Calculated properties

monoclinic TiMo2NbTe4Se4 in Pm | PET-OMat-S (machine-learned potential) (remark: doubtful: it includes the strain energy of another functional's geometry) | mixing enthalpy with respect to Pmm2 TiMo2NbSe8 and Pmm2 TiMo2NbTe8: -5.767 meV per atom